Computed values

Formula  Symmetry  Case  Theory  Result
Ca2RuZn6 intermetallic  P-3m1, trigonal  (0001)-oriented surface, slab thickness = 17.4 Å  SG4  density of states N(E) averaged over approximately EF ± 0.2 eV 0.491 states/eV per atom
Ta3Au2  I4/mmm  (001) surface, 15.2 Å film  r2SCAN meta-GGA  density of states N(E) averaged over approximately EF ± 0.2 eV 0.724 states/eV per atom
AsCuGeZr(100) surface  P4/nmm, tetragonal  slab thickness = 3.7 Å  DFT-LDA  density of states N(E) averaged over approximately EF ± 0.2 eV 0.462 states/eV per atom
hafnium niobium aluminum carbide Hf3NbAl2C2  P3m1, trigonal  (11-20)-oriented surface, slab thickness = 6.4 Å  DFT (PBEsol)  density of states N(E) averaged over approximately EF ± 0.2 eV 0.595 states/eV per atom
Ca3InO  P63/mmc  -  r2SCAN meta-GGA  density of states N(E) averaged over approximately EF ± 0.2 eV 0.718 states/eV per atom
V5Pt4Ni intermetallic  P4/mmm, tetragonal  (101)-oriented surface, slab thickness = 10.5 Å  HSE06 hybrid DFT  density of states N(E) averaged over approximately EF ± 0.2 eV 0.657 states/eV per atom
hafnium boride HfB  Cmcm, orthorhombic  -  HSE06 hybrid DFT  density of states N(E) averaged over approximately EF ± 0.2 eV 0.321 states/eV per atom; average Fermi velocity 6.565 10⁵ m/s
Ti4Fe  I4/m  (100) surface, 3.5 Å film  vdW-DF-cx  density of states N(E) averaged over approximately EF ± 0.2 eV 1.247 states/eV per atom
PtNi2 intermetallic  C2/m, monoclinic  (100)-oriented surface, slab thickness = 15.4 Å  DFT (PBEsol)  density of states N(E) averaged over approximately EF ± 0.2 eV 1.621 states/eV per atom; spin polarization ratio near the Fermi energy -63.62 %; maximum atom-resolved spin moment 0.856 Bohr magnetons
lutetium lanthanum oxide LuLaO2  R-3m, rhombohedral  (11-20)-oriented surface, slab thickness = 8.4 Å  DFT (PBEsol)  density of states N(E) averaged over approximately EF ± 0.2 eV 0.529 states/eV per atom
indium germanide In5Ge  Cmmm, orthorhombic  -  HSE06 hybrid DFT  density of states N(E) averaged over approximately EF ± 0.2 eV 0.378 states/eV per atom
PrCd2 intermetallic  P6/mmm, hexagonal  (10-10)-oriented surface, slab thickness = 8.8 Å  DFT (PBEsol)  density of states N(E) averaged over approximately EF ± 0.2 eV 2.870 states/eV per atom; spin polarization ratio near the Fermi energy 67.20 %; maximum atom-resolved spin moment 2.425 Bohr magnetons
W2PtPd3 intermetallic  Pmm2, orthorhombic  (110)-oriented surface, slab thickness = 4.5 Å  HSE06 hybrid DFT  density of states N(E) averaged over approximately EF ± 0.2 eV 0.538 states/eV per atom
vanadium sulfide V3S2  I4/mmm, tetragonal  2D sheet, layer count 2  r2SCAN+D3(BJ)  density of states N(E) averaged over approximately EF ± 0.2 eV 0.594 states/eV per atom
PtAgCu5Al intermetallic  R3m, rhombohedral  (11-20)-oriented surface, slab thickness = 8.3 Å  r2SCAN meta-GGA  density of states N(E) averaged over approximately EF ± 0.2 eV 0.389 states/eV per atom
Zr2NbAg intermetallic  -  film, in (110) orientation,, around 7 angstroms thick, outermost silver swapped out for lithium  HSE06 hybrid DFT  density of states N(E) averaged over approximately EF ± 0.2 eV 1.082 states/eV per atom